Computed values

compound  space group  case  method  remark  ²⁵Mg principal hyperfine coupling constant of smallest magnitude [MHz]  ²⁵Mg A-tensor eigenvalue ranked second by absolute value [MHz]  largest-magnitude principal value of the ²⁵Mg hyperfine tensor [MHz]
4H-SiC  P63mc  Mg on Si's site next to Mg on Si's site, 4H polytype, charge +1, spin 5/2, on the hexagonal site of Si and the quasi-cubic site of Si, about Cs symmetry, nucleus: Mg with 4 C at 2.08 to 2.13 Å, part of the defect, 2.08 Å from the atom with the most spin, mean of 2 alike  DFT-HSE06  the isotropic part lacks core polarization  4.41  4.82  5.98
MgO  -  Li on the Mg site next to Li on the Mg site, charge -1, spin 1/2, about C2v symmetry, nucleus: Mg with 6 O at 2.04 to 2.13 Å, 2.1 Å from the atom with the most spin, mean of 2 alike  DFT-HSE06  HSE06, which gave the structure, may spread the hole too far; the isotropic part lacks core polarization  2.77  4.53  4.57
GaN  -  Mg on the Ga site next to Zn on the Ga site, charge 0, spin 1, about Cs symmetry, nucleus: Mg with 4 N at 2.02 to 2.09 Å, part of the defect, 2.09 Å from the atom with the most spin  DFT-HSE06  probably depends on the cell's size; the isotropic part lacks core polarization  1.50  3.30  3.56
sapphire (Al2O3)  -  Mg on the Al site next to Y on the Al site, charge +1, spin 1, about C1 symmetry, nucleus: Mg with 5 O at 1.88 to 2.41 Å, part of the defect, 2.51 Å from the atom with the most spin  DFT-HSE06  the isotropic part lacks core polarization  2.05  2.32  2.37